According to HSE06, GaInCu2Se2Te2 [C2] has a calculated energy gap of 1.01 eV.

According to PBEsol, Cu4Au2Pt [I4/mmm] has a lowest optical phonon frequency at Γ (imaginary shown as negative) of 40.05 cm^-1, a basal-plane resistivity due to electron-phonon scattering at room temperature of 6.210 μΩ cm, a phonon-induced electrical resistivity in the c direction at room temperature of 5.190 μΩ cm, a λ_e-ph of 0.166 and a conduction-electron mean free path at room temperature of 22.32 nm.

According to PBEsol, Li2BiSbS4 [P2/m] has a lowest optical phonon frequency at Γ (imaginary shown as negative) of 22.42 cm^-1.

At the HSE06 level, AgCuAl2Se4 [I-4] shows an atomic volume of 23.3 Å3/atom.